HSE06 hybrid DFT run on RbSrCO3F (P-6m2) finished: calculated minimum direct band gap = 5.96 eV, calculated electronic band gap Eg with SOC included = 5.96 eV
r2SCAN meta-GGA run on Pt4Ni7 (P-1) finished: net magnetization = 0.65 Bohr magnetons per atom
r2SCAN meta-GGA run on In3CuMg (P21/c) finished: shortest Mg–Cu bond length = 2.77 Å, shortest Cu–In bond length = 2.79 Å
r2SCAN+rVV10 run on Sn2GeS4 (Cm) finished: mh at 22° to the (001) plane normal = 0.12 m_0, hole effective mass along b = 0.43 m_0, mh* along [10−1] = 1.6 m_0